{"compound": "AgAl3", "space_group": "P-1", "method": "r2SCAN meta-GGA", "avg. Bader vol. (Ag) [Å³]": 21.0, "avg. Bader vol. (Al) [Å³]": 14.8}